DFT results

Calculations on Al<sub>3</sub>LaH<sub>12</sub> (R-3m, rhombohedral) with DFT (r2SCAN) yield a density-of-states mass of conduction electrons of 5.6 m₀, an effective DOS N<sub>c</sub> (T = 300 K) of 3.3e+20 per cm³, a gap to the next-higher conduction band of 0.27 eV, a m<sub>h</sub> of 1.2 m₀, a hole density-of-states effective mass of 3.2 m₀ and an effective density of states at the valence band edge at 300 K of 1.5e+20 per cm³.

With DFT (r2SCAN), we obtain for Nd<sub>3</sub>Si<sub>2</sub>S<sub>8</sub>I (C2/c, monoclinic) a density-of-states mass of conduction electrons of 2.6 m₀, an effective DOS N<sub>c</sub> (T = 300 K) of 1.1e+20 per cm³, a gap to the next-higher conduction band of 0.00 eV, a m<sub>h</sub> of 1.4 m₀, a hole density-of-states effective mass of 1.7 m₀ and an effective density of states at the valence band edge at 300 K of 5.7e+19 per cm³.

With r2SCAN+U, we obtain for Mn<sub>2</sub>Yb<sub>2</sub>O<sub>7</sub> pyrochlore a density-of-states mass of conduction electrons of 9.3 m₀, an effective DOS N<sub>c</sub> (T = 300 K) of 7.1e+20 per cm³, a CB1–CB2 separation within the CBM spin channel of 0.00 eV, a ΔE from CBM to opposite-spin CBM of 0.55 eV, a m<sub>h</sub> of 6.3 m₀ and a hole density-of-states effective mass of 5.7 m₀.

Calculations on Ba<sub>4</sub>NaB<sub>10</sub>O<sub>18</sub>BrF<sub>2</sub> (P2<sub>1</sub>/c, monoclinic) with DFT (r2SCAN) yield a density-of-states mass of conduction electrons of 0.80 m₀, an effective DOS N<sub>c</sub> (T = 300 K) of 1.8e+19 per cm³, a gap to the next-higher conduction band of 0.25 eV, a m<sub>h</sub> of 11 m₀, a hole density-of-states effective mass of 6.9 m₀ and an effective density of states at the valence band edge at 300 K of 4.6e+20 per cm³.

With r2SCAN+rVV10, we obtain for CCl3F (Pbca) a density-of-states mass of conduction electrons of 5.8 m₀, an effective DOS N<sub>c</sub> (T = 300 K) of 3.5e+20 per cm³, a gap to the next-higher conduction band of 0.00 eV, a m<sub>h</sub> of 4.0 m₀, a hole density-of-states effective mass of 8.8 m₀ and an effective density of states at the valence band edge at 300 K of 6.6e+20 per cm³.

Calculations on NaNiAl<sub>3</sub>Cl<sub>12</sub> (P2<sub>1</sub>/c, monoclinic) with r2SCAN+U+rVV10 yield a density-of-states mass of conduction electrons of 18 m₀, an effective DOS N<sub>c</sub> (T = 300 K) of 1.9e+21 per cm³, a CB1–CB2 separation within the CBM spin channel of 0.00 eV, a ΔE from CBM to opposite-spin CBM of 2.48 eV, a m<sub>h</sub> of 27 m₀ and a hole density-of-states effective mass of 7.3 m₀.

Calculations on garnet-type V<sub>3</sub>Sc<sub>2</sub>Na<sub>3</sub>O<sub>12</sub> with DFT (r2SCAN) yield a density-of-states mass of conduction electrons of 3.7 m₀, an effective DOS N<sub>c</sub> (T = 300 K) of 1.8e+20 per cm³, a gap to the next-higher conduction band of 0.00 eV, a m<sub>h</sub> of 4.1 m₀, a hole density-of-states effective mass of 4.9 m₀ and an effective density of states at the valence band edge at 300 K of 2.7e+20 per cm³.

Calculations on trivanadium pentoxide (V<sub>3</sub>O<sub>5</sub>) (P2/c, monoclinic) with r2SCAN+U yield a density-of-states mass of conduction electrons of 7.9 m₀, an effective DOS N<sub>c</sub> (T = 300 K) of 5.6e+20 per cm³, a CB1–CB2 separation within the CBM spin channel of 0.00 eV, a ΔE from CBM to opposite-spin CBM of 0.82 eV, a m<sub>h</sub> of 3.3 m₀ and a hole density-of-states effective mass of 2.7 m₀.